DFT results

r2SCAN + a Boltzmann size-effect model gives Sc3MgRu2 (P4/mmm, tetragonal) (averaged over orientations, single crystal with fully diffuse surfaces) (remark: not checked against measurements; its bulk resistivity comes from a calculation that missed its lab check) a ρ(295 K) of a square wire, w = h = 5 nm of 38.3 micro-ohm cm, a ρ(295 K) of a square wire, w = h = 10 nm of 24.8 micro-ohm cm, a ρ(295 K) of a square wire, w = h = 20 nm of 18.0 micro-ohm cm and a ρ(295 K) of a square wire, w = h = 50 nm of 14.1 micro-ohm cm.

r2SCAN + a Boltzmann size-effect model predicts that Ag2ScAl (Fm-3m, cubic) ((001) top surface, current along [110], single crystal with fully diffuse surfaces) (remark: not checked against measurements; its bulk resistivity comes from a calculation that missed its lab check) has a ρ(295 K) of a square wire, w = h = 5 nm of 49.8 micro-ohm cm, a ρ(295 K) of a square wire, w = h = 10 nm of 32.7 micro-ohm cm and a ρ(295 K) of a square wire, w = h = 20 nm of 24.4 micro-ohm cm.

r2SCAN + a Boltzmann size-effect model gives MoPt (Pmma) ((111) top surface, current in that plane and perpendicular to [1-10], single crystal with fully diffuse surfaces) (remark: not checked against measurements; its bulk resistivity comes from a calculation that missed its lab check) a ρ(295 K) of a square wire, w = h = 5 nm of 68.6 micro-ohm cm, a ρ(295 K) of a square wire, w = h = 10 nm of 48.8 micro-ohm cm and a ρ(295 K) of a square wire, w = h = 20 nm of 38.7 micro-ohm cm.

r2SCAN + a Boltzmann size-effect model predicts that rock-salt HfN ((111) top surface, current along [10-1], single crystal with fully diffuse surfaces) (remark: not checked against measurements; its bulk resistivity comes from a calculation that missed its lab check) has a ρ(295 K) of a square wire, w = h = 5 nm of 28.3 micro-ohm cm, a ρ(295 K) of a square wire, w = h = 10 nm of 21.4 micro-ohm cm and a ρ(295 K) of a square wire, w = h = 20 nm of 18.2 micro-ohm cm.

r2SCAN + a Boltzmann size-effect model predicts that PdBi (P63/mmc, hexagonal) (averaged over orientations, single crystal with fully diffuse surfaces) (remark: not checked against measurements; its bulk resistivity comes from a calculation that missed its lab check) has a ρ(295 K) of a square wire, w = h = 5 nm of 32.1 micro-ohm cm, a ρ(295 K) of a square wire, w = h = 10 nm of 21.5 micro-ohm cm, a ρ(295 K) of a square wire, w = h = 20 nm of 16.2 micro-ohm cm and a ρ(295 K) of a square wire, w = h = 50 nm of 13.1 micro-ohm cm.

PBEsol + a Boltzmann size-effect model predicts that CrB-type YSi (Cmcm, orthorhombic) (averaged over orientations, single crystal with fully diffuse surfaces) (remark: not checked against measurements; its bulk resistivity comes from a calculation that missed its lab check) has a ρ(295 K) of a square wire, w = h = 5 nm of 109 micro-ohm cm, a ρ(295 K) of a square wire, w = h = 10 nm of 72.5 micro-ohm cm, a ρ(295 K) of a square wire, w = h = 20 nm of 54.6 micro-ohm cm and a ρ(295 K) of a square wire, w = h = 50 nm of 44.4 micro-ohm cm.

r2SCAN + a Boltzmann size-effect model gives C15 ZrMo2 (Fd-3m, cubic) ((110) top surface, current along [1-10], single crystal with fully diffuse surfaces) (remark: not checked against measurements; its bulk resistivity comes from a calculation that missed its lab check) a ρ(295 K) of a square wire, w = h = 5 nm of 33.1 micro-ohm cm, a ρ(295 K) of a square wire, w = h = 10 nm of 23.3 micro-ohm cm and a ρ(295 K) of a square wire, w = h = 20 nm of 18.1 micro-ohm cm.

r2SCAN + a Boltzmann size-effect model predicts that ε1-Cu3Ge ((001) top surface, current along [100], single crystal with fully diffuse surfaces, with the a axis shorter than b) (remark: not checked against measurements; its bulk resistivity comes from a calculation that missed its lab check) has a ρ(295 K) of a square wire, w = h = 5 nm of 20.4 micro-ohm cm, a ρ(295 K) of a square wire, w = h = 10 nm of 13.3 micro-ohm cm and a ρ(295 K) of a square wire, w = h = 20 nm of 9.58 micro-ohm cm.

r2SCAN + a Boltzmann size-effect model gives CrB-type NiB ((100) top surface, current along [001], single crystal with fully diffuse surfaces) (remark: not checked against measurements; its bulk resistivity comes from a calculation that missed its lab check) a ρ(295 K) of a square wire, w = h = 5 nm of 27.9 micro-ohm cm, a ρ(295 K) of a square wire, w = h = 10 nm of 17.7 micro-ohm cm and a ρ(295 K) of a square wire, w = h = 20 nm of 12.6 micro-ohm cm.

r2SCAN + a Boltzmann size-effect model gives α-ThSi2-type LaSi2 (I41/amd) ((100) top surface, current along [010], single crystal with fully diffuse surfaces) (remark: not checked against measurements; its bulk resistivity comes from a calculation that missed its lab check) a ρ(295 K) of a square wire, w = h = 5 nm of 45.2 micro-ohm cm, a ρ(295 K) of a square wire, w = h = 10 nm of 33.8 micro-ohm cm and a ρ(295 K) of a square wire, w = h = 20 nm of 27.8 micro-ohm cm.

r2SCAN + a Boltzmann size-effect model gives ThCr2Si2-type YIr2Si2 ((101) top surface, current along [010], single crystal with fully diffuse surfaces) (remark: not checked against measurements; its bulk resistivity comes from a calculation that missed its lab check) a ρ(295 K) of a square wire, w = h = 5 nm of 74.7 micro-ohm cm, a ρ(295 K) of a square wire, w = h = 10 nm of 50.0 micro-ohm cm and a ρ(295 K) of a square wire, w = h = 20 nm of 37.1 micro-ohm cm.

PBEsol + a Boltzmann size-effect model predicts that A15 Mo3Al (Pm-3n, cubic) (averaged over orientations, single crystal with fully diffuse surfaces) (remark: not checked against measurements; its bulk resistivity comes from a calculation that missed its lab check) has a ρ(295 K) of a square wire, w = h = 5 nm of 47.1 micro-ohm cm, a ρ(295 K) of a square wire, w = h = 10 nm of 32.6 micro-ohm cm, a ρ(295 K) of a square wire, w = h = 20 nm of 25.4 micro-ohm cm and a ρ(295 K) of a square wire, w = h = 50 nm of 21.4 micro-ohm cm.